Simulation summary

At the HSE06 on r2SCAN+rVV10 geometries level, polar orthorhombic (Pca21) ZrO2 with Mg on 6.25% of the cation sites and compensating vacancies on 3.12% of the O sites (stress-free, one quasi-random Zr30Mg2O62 cell) (remark: not checked against measurements) shows a calculated band gap (counting any defect levels) of 5.2 eV. According to DFT-r2SCAN, dangling bond on a germanium atom with two Ge and one O nearest neighbors, in the vicinity of the Al2O3/Ge(001) interface (0.3 Å into the Ge from interface 2, the lower (001) face of Ge against Al2O3, total charge +1, reaction: among the atoms of Ge-H + H in a bond of the channel, a step that breaks Ge-H, Ge-H, Ge-H and O-Al and forms Ge-H, Ge-Ge and O-H) (remark: one path at one site in one model; not checked against measurements) has an EIS − [E(DB⁰) + E(H2, gas) + E(h⁺ at Ge VBM)] of 0.85 eV and an E_final − [E(isolated DB⁰) + E(H2, gas) + E(h⁺ at Ge VBM)] of -1.21 eV. According to PBE0-D3(BJ) on r2SCAN+rVV10 geometries, the reaction Al-O + H2 → Al-H + H-O of one molecule with one Al-O bond in non-crystalline Al2O3 (lowest identified by screening such bonds) (remark: barely checked against measurements; a learned potential made the glass; probably about 0.2 eV too low, to judge by coupled cluster on molecules; the search is unsure in glasses with a metal; includes a lasting rearrangement of the glass) has a TS energy (relative to the isolated molecule and bare glass) of 0.46 eV. At the B2GP-PLYP-D3(BJ)//ωB97X-D3(BJ) level, gaseous AsMe3 (name: trimethylarsine) shows a vertical IP of 8.58 eV and an IE_ad of 7.92 eV. According to DFT-r2SCAN, an O atom (neighbours Zn at 1.93 Å (which has 5 O), Zn at 1.97 Å (4 O), In at 2.13 Å (5 O), In at 2.17 Å (6 O); 2.39 Å from the defect) at interstitial H (charge 0; as H on metal; nearest metals Zn at 1.7 Å, In at 1.9 Å, In at 2.8 Å, Zn at 2.9 Å and Zn at 3.0 Å) in amorphous In-Ga-Zn oxide (In:Ga:Zn = 3:1:2) (remark: a learned potential made the glass; the structure isn't a minimum in HSE06; this form is never the stable one in HSE06) has a site-projected s spin magnetisation (PAW sphere) of 0.003 electrons and a p-projected spin density integrated over the atomic PAW sphere of 0.110 electrons. At the HSE06 on r2SCAN geometries level, a Ga atom (bonded to 4 O; 3.46 Å from the defect) at interstitial H (charge -1; as a hydroxyl; nearest metals In at 2.5 Å, In at 2.6 Å, Zn at 2.6 Å, Zn at 2.8 Å and In at 2.9 Å) in amorphous phase of In-Ga-Zn-O with 1:1:2 cation stoichiometry (remark: such values missed their lab check; a learned potential made the glass; metals trap two of the electrons, and in HSE06 such forms are almost never as stable as charge +1) shows a gallium-71 quadrupolar coupling C_Q of 13.9 MHz. According to rev-vdW-DF2, subsurface interstitial P under the Al-terminated γ-TiAl(110) surface (indices of the four-atom cell, 1.5 P atoms/nm², most stable site 2.15 to 5 Å deep) (remark: metastable, as a structure with a displaced host atom lies over 1 eV lower) has a frequency ν of the softest of the three localized P modes with the host held fixed of 381 cm^-1, a middle of the three vibrational frequencies of P (host atoms fixed) of 448 cm^-1 and a vibrational wavenumber of P in the frozen host (highest of its three modes) of 468 cm^-1. At the DFT-HSE06 level, a Ga antisite on the N site in wurtzite gallium nitride (charge-state-specific ground-state geometry) (remark: not checked against measurements) shows an algebraically smallest eigenvalue of Pij, the elastic dipole tensor, in the 0 charge state (positive if the crystal expands) of 19.6 eV, a P2 (q = 0), elastic dipole tensor eigenvalue with P1 ≤ P2 ≤ P3 (positive for expansion) of 19.6 eV and a largest eigenvalue of the defect force-dipole tensor at charge 0 (positive when the defect expands the lattice) of 29.9 eV.